DFT results

In2Te2S (Imm2)
functional: the study of doping limits (r²SCAN+rVV10, against HSE06's band edges)
n-type doping limit below the conduction-band bottom: -0.083 eV

CuGeAsTe (I212121), carriers: holes
functional: HSE06 with spin-orbit coupling where it matters, averaged at 300 K, over all directions
mean hole mass in HSE06: 0.24 mₑ

SrInP (Pnma)
functional: r²SCAN+rVV10
formation energy: -0.76 eV/atom

LiAu3Ga3 (R-3)
functional: DFT-r2SCAN
formation energy: -0.34 eV/atom

ZrTaN3 (Ibca), compare: mixture
functional: BEEF-vdW
formation energy in BEEF-vdW: -1.239 eV per atom
spread of the formation energy over BEEF-vdW's ensemble: 0.237 eV per atom
spread of the energy above the mixture of its competing phases: 12 meV per atom
share of the ensemble in which it lies below the mixture of its competing phases: 90 %

Cs2SiS3 (C2/m), gap: HSE06, wavelength: 589, thickness: 500
functional: DFT-r2SCAN
theoretical Kane energy of the transition across the least direct gap: 0.00 eV

LaMg3Rh (P21/m)
functional: DFT-r2SCAN
density: 4.48 g/cm³
energy above competing phases: 24 meV/atom
cohesive energy: 3.27 eV/atom
states at Fermi level: 0.45 per eV per atom

TlNdTe2 (R-3m)
functional: r²SCAN+rVV10
density: 6.99 g/cm³
energy above competing phases: -29 meV/atom
experiment: density = 6.9 g/cm³ (α-NaFeO2 type, X-ray density)

Th5C4F (I4/m), no spin
functional: DFT-r2SCAN
density: 10.64 g/cm³
cohesive energy: 7.01 eV/atom
states at Fermi level: 0.368 per eV per atom

InAsSe (Pnma)
functional: r²SCAN+rVV10
energy of the cheapest swap of two unlike atoms: 2.13 eV

chalcopyrite CdSnP2 (0 0 1)
functional: r²SCAN+rVV10
remark: may be polar
surface energy: 0.93 J/m2

RbTl3O5 (0 0 1) (Pnma)
functional: DFT-r2SCAN
remark: with the NH3 split
adsorption energy of NH3 on a metal or metalloid ion: -0.89 eV
adsorption energy of H2O on a metal or metalloid ion less that of NH3: 0.12 eV